Calculated properties

[transition-state theory with Eckart tunneling on ωB97M-V//ωB97X-D3(BJ)] the gas-phase ligand exchange Pt(acac)2 + SiH2Cl2 → Pt(acac)Cl + SiH2ClOC(CH3)(CHC(CH3)(O)), acac: acetylacetonate (remark: not checked against measurements): log10 k_HPL at 100 °C (k in cm³/molecule/s) = -29.9, log10 k_HPL at 200 °C (k in cm³/molecule/s) = -26.7, log10 k_HPL at 300 °C (k in cm³/molecule/s) = -24.6, log10 k_HPL at 400 °C (k in cm³/molecule/s) = -23.1
[transition-state theory with Eckart tunneling on PBE0-D3(BJ)//ωB97X-D3(BJ)] the gas-phase reaction MoO2Br2 + cyclo[CH2SiH2CH2SiH2] → MoO2(CH2SiH2CH2SiH2Br)Br, second reactant: a molecular model of a carbosilane ring of two Si; surface modeled: a low-k organosilicate (remark: not checked against measurements): log10 k_HPL at 100 °C (k in cm³/molecule/s) = -32.3, log10 k_HPL at 200 °C (k in cm³/molecule/s) = -28.8, log10 k_HPL at 300 °C (k in cm³/molecule/s) = -26.4, log10 k_HPL at 400 °C (k in cm³/molecule/s) = -24.7
[transition-state theory with Eckart tunneling on ωB97M-V//ωB97X-D3(BJ)] homogeneous gas reaction OsO4 + H2 → OsH(O)3(OH) (addition route) (remark: not checked against measurements; may be far slower at low pressure): log10 k_HPL at 100 °C (k in cm³/molecule/s) = -41.3, log10 k_HPL at 200 °C (k in cm³/molecule/s) = -35.9, log10 k_HPL at 300 °C (k in cm³/molecule/s) = -31.8, log10 k_HPL at 400 °C (k in cm³/molecule/s) = -28.8
[transition-state theory with Eckart tunneling on ωB97M-V//ωB97X-D3(BJ)] SiH(CH3)3 + SiH2Cl2 → SiHCl(CH3)2 + SiH2ClCH3 (gas-phase ligand exchange) (remark: not checked against measurements): log10 k_HPL at 100 °C (k in cm³/molecule/s) = -46.4, log10 k_HPL at 200 °C (k in cm³/molecule/s) = -39.8, log10 k_HPL at 300 °C (k in cm³/molecule/s) = -35.5, log10 k_HPL at 400 °C (k in cm³/molecule/s) = -32.4
[transition-state theory with Eckart tunneling on ωB97M-V//ωB97X-D3(BJ)] the gas-phase ligand exchange Ti(N(CH3)2)4 + BH3 → TiH(N(CH3)2)3 + BH2N(CH3)2 (remark: not checked against measurements; in ωB97M-V at 300 °C it's limited by collisions, so only an upper bound; overstated, as the saddle lies below the reactants): log10 k_HPL at 100 °C (k in cm³/molecule/s) = -9.2, log10 k_HPL at 200 °C (k in cm³/molecule/s) = -9.2, log10 k_HPL at 300 °C (k in cm³/molecule/s) = -9.1, log10 k_HPL at 400 °C (k in cm³/molecule/s) = -9.1
[transition-state theory with Eckart tunneling on ωB97M-V//ωB97X-D3(BJ)] the gas-phase reaction MoCl5 + C6H5OH → Mo(OC6H5)Cl4 + HCl, second reactant: a molecular model of a phenolic hydroxyl; surface modeled: an oxidised carbon mask, or a resist (remark: not checked against measurements): log10 k_HPL at 100 °C (k in cm³/molecule/s) = -17.5, log10 k_HPL at 200 °C (k in cm³/molecule/s) = -17.2, log10 k_HPL at 300 °C (k in cm³/molecule/s) = -16.9, log10 k_HPL at 400 °C (k in cm³/molecule/s) = -16.7
[transition-state theory with Eckart tunneling on r²SCAN-D4//ωB97X-D3(BJ)] gas-phase reaction Si(CH3)3(NHSi(CH3)3) + SiCl(OSiH3)3 → SiCl(CH3)3 + Si(CH3)3(NHSi(OSiH3)3), second reactant: a molecular model of a chloride; surface modeled: silica (remark: not checked against measurements; part of the path wasn't followed, so the barrier may be higher): log10 k_HPL at 100 °C (k in cm³/molecule/s) = -31.4, log10 k_HPL at 200 °C (k in cm³/molecule/s) = -28.8, log10 k_HPL at 300 °C (k in cm³/molecule/s) = -27.1, log10 k_HPL at 400 °C (k in cm³/molecule/s) = -25.8
[transition-state theory with Eckart tunneling on ωB97M-V//ωB97X-D3(BJ)] the gas-phase silylation SiH2I2 + Si2H6 → SiH3SiHI2 + SiH4 (remark: not checked against measurements): log10 k_HPL at 100 °C (k in cm³/molecule/s) = -49.4, log10 k_HPL at 200 °C (k in cm³/molecule/s) = -42.1, log10 k_HPL at 300 °C (k in cm³/molecule/s) = -37.3, log10 k_HPL at 400 °C (k in cm³/molecule/s) = -33.9
[transition-state theory with Eckart tunneling on PBE0-D3(BJ)//ωB97X-D3(BJ)] gas-phase protolysis Rh(CH2CHCH2)3 + HN(CH3)2 → Rh(CH2CHCH2)2(N(CH3)2) + CH3CHCH2 (remark: the same calculation in ωB97M-V missed its lab check on rates): log10 k_HPL at 100 °C (k in cm³/molecule/s) = -25.4, log10 k_HPL at 200 °C (k in cm³/molecule/s) = -23.3, log10 k_HPL at 300 °C (k in cm³/molecule/s) = -21.9, log10 k_HPL at 400 °C (k in cm³/molecule/s) = -20.9
[transition-state theory with Eckart tunneling on PBE0-D3(BJ)//ωB97X-D3(BJ)] the gas-phase protolysis Pt(CH3)2(cod) + HCOOH → Pt(HCOO)(CH3)(cod) + CH4, cod: 1,5-cyclooctadiene (remark: the same calculation in ωB97M-V missed its lab check on rates): log10 k_HPL at 100 °C (k in cm³/molecule/s) = -24.6, log10 k_HPL at 200 °C (k in cm³/molecule/s) = -22.6, log10 k_HPL at 300 °C (k in cm³/molecule/s) = -21.2, log10 k_HPL at 400 °C (k in cm³/molecule/s) = -20.2
[transition-state theory with Eckart tunneling on ωB97M-V//ωB97X-D3(BJ)] homogeneous gas reaction VOCl3 + BH3 → VH(BH2O)Cl3 (addition route) (remark: not checked against measurements; one step's saddle wasn't found in DFT; overstated, as the saddle lies below the reactants; may be far slower at low pressure): log10 k_HPL at 100 °C (k in cm³/molecule/s) = -13.0, log10 k_HPL at 200 °C (k in cm³/molecule/s) = -13.1, log10 k_HPL at 300 °C (k in cm³/molecule/s) = -13.1, log10 k_HPL at 400 °C (k in cm³/molecule/s) = -13.1
[transition-state theory with Eckart tunneling on ωB97M-V//ωB97X-D3(BJ)] bimolecular gas-phase abstraction step H + B(CH3)3 → B(CH2)(CH3)2 + H2: log10 k_HPL at 100 °C (k in cm³/molecule/s) = -13.6, log10 k_HPL at 200 °C (k in cm³/molecule/s) = -12.9, log10 k_HPL at 300 °C (k in cm³/molecule/s) = -12.4, log10 k_HPL at 400 °C (k in cm³/molecule/s) = -12.0